Calculated properties

| compound | space group | case | method | spin population summed over all C atoms [electrons] | spin population summed over all N atoms [electrons] | spin population summed over all Si atoms [electrons] |
|---|---|---|---|---|---|---|
| 4H-SiC | P63mc | N on C's site next to a vacancy of C, 4H polytype, charge 0, spin 1/2, on the hexagonal site of C and the quasi-cubic site of C, about Cs symmetry | DD-PBE0 on HSE06 geometries | 0.36 | 0.00 | 0.65 |